Simulation summary

When the bond scission of adsorbed CH<sub>3</sub>C(CH)OH that gives CH<sub>2</sub>C(CH)OH* and H* on copper (111) is calculated with rev-vdW-DF2, the breaking C-H bond distance at the TS is 1.72 Å, the magnitude of the TS imaginary frequency with the slab atoms held fixed is 957 1/cm, the net QTAIM charge on the adsorbate in the transition state is -0.53 e and the ΔE<sub>ZPE</sub>‡ for the forward reaction is -0.18 eV.
When rutile TiO2 with 1 Ca for Ti and 2 F for O in 8 formula units (lowest arrangement found, stress-free, space group P1, the ideal rutile cell's axes a ≤ b, single domain at 0 K and fixed strain) is calculated with r2SCAN+rVV10 with PBEsol's Born charges and ε∞ (remark: this method missed its lab check; undoped rutile TiO2 comes out much too soft), the secant permittivity along c between ±1 MV/cm is 70.1, the P(1 MV/cm) − P(0) along c in the stiffer sense is 5.90 μC/cm2, the W<sub>st</sub> at 1 MV/cm (along c, stiffer sense) is 2.90 J/cm³, the induced polarization P<sub>ind</sub> at E = 1 MV/cm (along c, softer polarity) is 6.34 μC/cm2 and the energy storage density at 1 MV/cm in the softer direction along the c axis is 3.19 J/cm³.
We ran r2SCAN+rVV10 with PBEsol's Born charges and ε∞ on the perovskite phase of LaScO<sub>3</sub> (equilibrium Pnma lattice, pseudocubic a, b, c from shortest to longest, single domain under constant strain at 0 K) (remark: not checked against measurements) and found that its secant permittivity along a between ±1 MV/cm is 29.7, its a-axis polarisation induced by a field of 1 MV/cm is 2.54 μC/cm2 and its energy storage density (ESD) for a field of 1 MV/cm parallel to a is 1.27 J/cm³.
When an O atom (neighbours Zn at 1.86 Å (which has 4 O), Zn at 1.91 Å (4 O), Zn at 1.98 Å (4 O); 3.08 Å from the defect) at an O vacancy holding one H (charge +1; as H on metal; the missing O was bonded to 1 In and 3 Zn; nearest metals Zn at 1.9 Å, In at 2.1 Å, Zn at 2.3 Å, Zn at 2.8 Å and Zn at 3.2 Å) in amorphous In-Zn oxide (In:Zn = 1:3) is calculated with LAK ΔSCF on r2SCAN geometries (remark: not checked against measurements; a learned potential made the glass; without the cell's charged background, about 0.2 eV higher per unit of positive charge), the O 1s XPS binding energy shift vs. the mean over O atoms in the defect-free film is -0.47 eV.
We ran r2SCAN-D4//rev-vdW-DF2 on gaseous HfC8H24N4 in the saturated vapor over solid Hf2(NMe2)8 (molecular crystal in the C2/c structure, primitive cell of 2 formula units) (remark: the same calculation in rev-vdW-DF2 missed its lab check on differences between like compounds; melting and decomposition are ignored; this method overstates metal-organics' vapor pressures, on average over tenfold; a very soft mode may overstate the entropy and pressure) and found that its y<sub>i</sub> at T<sub>sat</sub>(1 Torr) is 1.
When the reaction Cu(Cp)* + H* → Cu* + CpH* on Al-terminated θ-CuAl2(001) is calculated with rev-vdW-DF2 (remark: this method missed its lab check; the saddle is only one stage's, and another may be higher; DFT didn't follow the whole path), the energy barrier measured from the isolated adsorbed reactants is 0.84 eV.
We ran HSE06-D3(BJ)//r2SCAN+rVV10 on the etch step (*O)2SiF2 + HBr(g) → (*O)SiBrF2 + *OH (HBr breaking the Si-O back bond; once the site has reacted with 1 HF) on amorphous SiO<sub>2</sub> slab terminated with OH at an areal density of 4.1 nm⁻² (reacting Si: initial d(Si-F) = 1.57, 1.58 Å, d(Si-O) = 1.60, 1.61 Å, 1.61 Å bond broken, 1.45 nm² supercell) (remark: one patch of a glass that a learned potential made; one site of one small amorphous model; the surface is metastable, as it has a lower form) and found that its calculated initial thin-slab band gap including surface states is 7.42 eV, its vacuum-referenced highest occupied eigenvalue of the slab prior to the step is -8.96 eV, its slab LUMO energy vs. vacuum before the reaction step is -1.54 eV, its calculated E<sub>gap</sub> (thin slab, incl. surface states, TS) is 5.90 eV and its calculated thin-slab band gap including surface states with the products adsorbed is 7.47 eV.
When CH<sub>3</sub>CH<sub>2</sub>I(ads) → CH<sub>2</sub>CH<sub>2</sub>I(ads) + H(ads) on Mo(110) at a CH<sub>2</sub>CHCH<sub>2</sub> precoverage of 2.7 nm⁻² (slab cell with a surface area of 1.12 nm²) is calculated with r2SCAN+rVV10//rev-vdW-DF2 (remark: the same calculation in rev-vdW-DF2 missed its lab check on clean surfaces' barriers; the barrier may be too high, as the path starts above the reactants' lowest state; any barrier to entering the layer is left out; the saddle is mainly another motion than the bond's breaking; further bonds break past the saddle), the TS energy vs. gas-phase reactant is -0.82 eV.
We ran r2SCAN on r2SCAN+rVV10 geometries on a C atom (in C8H13Pt; bonded to 3 H and C) of reacted Pt(MeCp)Me3 (split into C8H13Pt (on Si) and CH3 (on Si)) on bare, unpassivated NiSi(010) (space group No. 62, Pnma setting, b shortest) (θ = 0.89 nm⁻²) (remark: the thin slab distorts; the surface is metastable, as it has a lower form; other products may be lower) and found that its Bader charge on C in the ground state is 0.17 e.
We ran harmonic transition-state theory on r2SCAN+rVV10//rev-vdW-DF2 on the reaction of adsorbed Al(CH<sub>3</sub>)<sub>3</sub>Cl with adsorbed WCl<sub>5</sub> to form adsorbed Al(CH<sub>3</sub>)<sub>2</sub>Cl and W(CH<sub>3</sub>)Cl<sub>5</sub> on W(110) (remark: the same calculation in rev-vdW-DF2 missed its lab check on barriers; a bond is so stretched that an adsorbate may be little more than its pieces; the path may not begin at the reactant's pose; only an estimate, as no saddle converged) and found that its common logarithm of the rate constant of the forward reaction in s⁻¹ per site, at 200 °C and unit coverages is -21.0, its common logarithm of the rate constant of the forward reaction in s⁻¹ per site, at 300 °C and unit coverages is -14.9 and its common logarithm of the rate constant of the forward reaction in s⁻¹ per site, at 400 °C and unit coverages is -10.6.
We ran HSE06-D3(BJ)//r2SCAN+rVV10 on the reaction H2(g) → H* + H* (dissociative adsorption; H goes to the Ga adatom and H to the Ga rest atom) at an adatom and the nearest rest atom (bare Ga and bare Ga) on 2×2 Ga adatom structure of clean GaN(0001) (in-plane supercell area 1.05 nm²) (remark: r2SCAN+rVV10 missed its lab check on barriers) and found that its barrier height referenced to the adsorbed state is 0.38 eV, its E<sub>TS</sub> relative to separated reactants is 0.14 eV, its reverse activation barrier E<sub>a</sub>(rev) is 1.45 eV and its overall barrier height, largest energy difference between any state and a later, higher one is 0.38 eV.
We ran r2SCAN+rVV10 on a free-standing β-Ga<sub>2</sub>O<sub>3</sub> (010) slab (C2/m phase) with 10 cation layers (2 oxygen per 69 Å² of each face exchanged for 2 fluorine apiece, indices for lattice parameters 12.2, 3.0 and 5.8 Å) (remark: not checked against measurements) and found that its cation layer 1–2 spacing change vs. bulk (layer 1 on the higher-E<sub>vac</sub> side) is -9.5 %, its cation layer 2–3 spacing change vs. bulk (layer 1 on the higher-E<sub>vac</sub> side) is 4.5 %, its cation layer 3–4 spacing change vs. bulk (layer 1 on the higher-E<sub>vac</sub> side) is -1.5 %, its cation layer 4–5 spacing change vs. bulk (layer 1 on the higher-E<sub>vac</sub> side) is 1.1 %, its cation layer 5–6 spacing change vs. bulk (layer 1 on the higher-E<sub>vac</sub> side) is -0.9 % and its cation layer 6–7 spacing change vs. bulk (layer 1 on the higher-E<sub>vac</sub> side) is 1.0 %.